Simulation summary

## wurtzite ZnO [P63mc], Sn on Zn's site, in its lowest form at each charge
HSE06 results
remark: not checked against measurements
ΔE^f (q = +2, E_F = E_v, hydrostatic, ΔV/V_0 = -1.5%): 164 meV
ΔE^f (q = +2, E_F = E_v, hydrostatic, ΔV/V_0 = +1.5%): -163 meV
strain-induced shift in formation energy under -2% in-plane biaxial strain on (001), q = +2, E_F = E_VBM: 321 meV
strain-induced shift in formation energy under +2% in-plane biaxial strain on (001), q = +2, E_F = E_VBM: -351 meV
formation energy relative to the unstrained crystal at -1% strain under [100] uniaxial stress, charge +2, Fermi energy at the valence band edge: 80 meV
formation energy relative to the unstrained crystal at +1% strain under [100] uniaxial stress, charge +2, Fermi energy at the valence band edge: -16 meV

## 4H-silicon carbide, Zn-for-Si substitution, lowest-energy structure taken separately for each charge
HSE06 results
remark: not checked against measurements
ΔE^f (q = -2, E_F = E_v, hydrostatic, ΔV/V_0 = -1.5%): 127 meV
ΔE^f (q = -2, E_F = E_v, hydrostatic, ΔV/V_0 = +1.5%): -128 meV
strain-induced shift in formation energy under -2% in-plane biaxial strain on (001), q = -2, E_F = E_VBM: 140 meV
strain-induced shift in formation energy under +2% in-plane biaxial strain on (001), q = -2, E_F = E_VBM: -503 meV
formation enthalpy change of the defect in charge state -2 with uniaxial loading along [100] to -1% strain, preferred orientation, Fermi energy at the valence-band edge: -77 meV
formation enthalpy change of the defect in charge state -2 with uniaxial loading along [100] to +1% strain, preferred orientation, Fermi energy at the valence-band edge: -136 meV

## rutile SnO2 [P42/mnm], F on O's site next to a vacancy of O, in its lowest form at each charge
HSE06 results
remark: the pair may not be bound; not checked against measurements
ΔE^f (q = +3, E_F = E_v, hydrostatic, ΔV/V_0 = -1.5%): 42 meV
ΔE^f (q = +3, E_F = E_v, hydrostatic, ΔV/V_0 = +1.5%): -60 meV
strain-induced shift in formation energy under -2% in-plane biaxial strain on (001), q = +3, E_F = E_VBM: -118 meV
strain-induced shift in formation energy under +2% in-plane biaxial strain on (001), q = +3, E_F = E_VBM: -36 meV
formation enthalpy change of the defect in charge state +3 with uniaxial loading along [100] to -1% strain, preferred orientation, Fermi energy at the valence-band edge: -16 meV
formation enthalpy change of the defect in charge state +3 with uniaxial loading along [100] to +1% strain, preferred orientation, Fermi energy at the valence-band edge: -7 meV

## cubic yttrium oxide, O monovacancy, lowest-energy structure taken separately for each charge
HSE06 results
remark: the supercell may bias an open shell's anisotropy; not checked against measurements
ΔE^f (q = +1, E_F = E_v, hydrostatic, ΔV/V_0 = -1.5%): 10 meV
ΔE^f (q = +1, E_F = E_v, hydrostatic, ΔV/V_0 = +1.5%): -16 meV
change in defect formation energy at -2% biaxial strain in the (001) plane, most favorable orientation, charge state +1, Fermi level at the VBM: 25 meV
change in defect formation energy at +2% biaxial strain in the (001) plane, most favorable orientation, charge state +1, Fermi level at the VBM: 11 meV
formation enthalpy change of the defect in charge state +1 with uniaxial loading along [110] to -1% strain, preferred orientation, Fermi energy at the valence-band edge: -5 meV
formation enthalpy change of the defect in charge state +1 with uniaxial loading along [110] to +1% strain, preferred orientation, Fermi energy at the valence-band edge: -8 meV

## C [Fd-3m], Tc on C's site, in its lowest form at each charge
HSE06 results
ΔE^f (q = -1, E_F = E_v, hydrostatic, ΔV/V_0 = -1.5%): 586 meV
ΔE^f (q = -1, E_F = E_v, hydrostatic, ΔV/V_0 = +1.5%): -572 meV
change in defect formation energy at -2% biaxial strain in the (001) plane, most favorable orientation, charge state -1, Fermi level at the VBM: 1244 meV
change in defect formation energy at +2% biaxial strain in the (001) plane, most favorable orientation, charge state -1, Fermi level at the VBM: -1579 meV
formation enthalpy change of the defect in charge state -1 with uniaxial loading along [110] to -1% strain, preferred orientation, Fermi energy at the valence-band edge: 286 meV
formation enthalpy change of the defect in charge state -1 with uniaxial loading along [110] to +1% strain, preferred orientation, Fermi energy at the valence-band edge: -396 meV

## beta-gallium oxide [C2/m], Cl–N defect pair (Cl(O)–N(O)), lowest-energy structure taken separately for each charge
HSE06 results
remark: the supercell may bias an open shell's anisotropy; not checked against measurements
ΔE^f (q = +1, E_F = E_v, hydrostatic, ΔV/V_0 = -1.5%): 205 meV
ΔE^f (q = +1, E_F = E_v, hydrostatic, ΔV/V_0 = +1.5%): -201 meV
strain-induced shift in formation energy under -2% in-plane biaxial strain on (001), q = +1, E_F = E_VBM: 360 meV
strain-induced shift in formation energy under +2% in-plane biaxial strain on (001), q = +1, E_F = E_VBM: -243 meV
formation energy relative to the unstrained crystal at -1% strain under [100] uniaxial stress, charge +1, Fermi energy at the valence band edge: 25 meV
formation energy relative to the unstrained crystal at +1% strain under [100] uniaxial stress, charge +1, Fermi energy at the valence band edge: -23 meV

## β-silicon nitride, Ta-for-Si substitution, lowest-energy structure taken separately for each charge
HSE06 results
remark: the spin is unsure; not checked against measurements
ΔE^f (q = -1, E_F = E_v, hydrostatic, ΔV/V_0 = -1.5%): 278 meV
ΔE^f (q = -1, E_F = E_v, hydrostatic, ΔV/V_0 = +1.5%): -274 meV
strain-induced shift in formation energy under -2% in-plane biaxial strain on (001), q = -1, E_F = E_VBM: 467 meV
strain-induced shift in formation energy under +2% in-plane biaxial strain on (001), q = -1, E_F = E_VBM: -451 meV
formation enthalpy change of the defect in charge state -1 with uniaxial loading along [100] to -1% strain, preferred orientation, Fermi energy at the valence-band edge: -10 meV
formation enthalpy change of the defect in charge state -1 with uniaxial loading along [100] to +1% strain, preferred orientation, Fermi energy at the valence-band edge: -155 meV

## alpha-alumina, W-for-Al substitution, lowest-energy structure taken separately for each charge
HSE06 results
remark: the supercell may bias an open shell's anisotropy; not checked against measurements
ΔE^f (q = +1, E_F = E_v, hydrostatic, ΔV/V_0 = -1.5%): 216 meV
ΔE^f (q = +1, E_F = E_v, hydrostatic, ΔV/V_0 = +1.5%): -207 meV
strain-induced shift in formation energy under -2% in-plane biaxial strain on (001), q = +1, E_F = E_VBM: 493 meV
strain-induced shift in formation energy under +2% in-plane biaxial strain on (001), q = +1, E_F = E_VBM: -275 meV
formation enthalpy change of the defect in charge state +1 with uniaxial loading along [100] to -1% strain, preferred orientation, Fermi energy at the valence-band edge: 80 meV
formation enthalpy change of the defect in charge state +1 with uniaxial loading along [100] to +1% strain, preferred orientation, Fermi energy at the valence-band edge: -63 meV

## monoclinic ZrO2 [P21/c], interstitial N, in its lowest form at each charge
HSE06 results
remark: not checked against measurements
ΔE^f (q = +1, E_F = E_v, hydrostatic, ΔV/V_0 = -1.5%): 45 meV
ΔE^f (q = +1, E_F = E_v, hydrostatic, ΔV/V_0 = +1.5%): -51 meV
strain-induced shift in formation energy under -2% in-plane biaxial strain on (001), q = +1, E_F = E_VBM: 172 meV
strain-induced shift in formation energy under +2% in-plane biaxial strain on (001), q = +1, E_F = E_VBM: -142 meV
formation energy relative to the unstrained crystal at -1% strain under [100] uniaxial stress, charge +1, Fermi energy at the valence band edge: -11 meV
formation energy relative to the unstrained crystal at +1% strain under [100] uniaxial stress, charge +1, Fermi energy at the valence band edge: 11 meV

## InGaZnO4 (IGZO) [P2/m], Ir-for-Ga substitution, cation-ordered phase, lowest-total-energy configuration at each defect charge
HSE06 results
remark: the supercell may bias an open shell's anisotropy; not checked against measurements
ΔE^f (q = +1, E_F = E_v, hydrostatic, ΔV/V_0 = -1.5%): 112 meV
ΔE^f (q = +1, E_F = E_v, hydrostatic, ΔV/V_0 = +1.5%): -107 meV
strain-induced shift in formation energy under -2% in-plane biaxial strain on (001), q = +1, E_F = E_VBM: 16 meV
strain-induced shift in formation energy under +2% in-plane biaxial strain on (001), q = +1, E_F = E_VBM: -12 meV
formation energy relative to the unstrained crystal at -1% strain under [100] uniaxial stress, charge +1, Fermi energy at the valence band edge: -28 meV
formation energy relative to the unstrained crystal at +1% strain under [100] uniaxial stress, charge +1, Fermi energy at the valence band edge: 25 meV

## FeSi-type cobalt monosilicide, Nb-for-Co substitution
PBEsol results
remark: not checked against measurements
change in defect formation energy at -1.5% volumetric strain under hydrostatic deformation: 299 meV
change in defect formation energy at +1.5% volumetric strain under hydrostatic deformation: -289 meV
strain-induced change in formation energy, (001) biaxial strain of -2%: 480 meV
strain-induced change in formation energy, (001) biaxial strain of +2%: -472 meV
change in defect formation energy at -1% strain under uniaxial stress along [100]: 84 meV
change in defect formation energy at +1% strain under uniaxial stress along [100]: -86 meV

## bixbyite indium oxide, Mg–vacancy defect pair (Mg(In)–V(O)), lowest-energy structure taken separately for each charge
HSE06 results
remark: not checked against measurements
ΔE^f (q = +1, E_F = E_v, hydrostatic, ΔV/V_0 = -1.5%): -36 meV
ΔE^f (q = +1, E_F = E_v, hydrostatic, ΔV/V_0 = +1.5%): 25 meV
change in defect formation energy at -2% biaxial strain in the (001) plane, most favorable orientation, charge state +1, Fermi level at the VBM: -48 meV
change in defect formation energy at +2% biaxial strain in the (001) plane, most favorable orientation, charge state +1, Fermi level at the VBM: 33 meV
formation enthalpy change of the defect in charge state +1 with uniaxial loading along [110] to -1% strain, preferred orientation, Fermi energy at the valence-band edge: -30 meV
formation enthalpy change of the defect in charge state +1 with uniaxial loading along [110] to +1% strain, preferred orientation, Fermi energy at the valence-band edge: -17 meV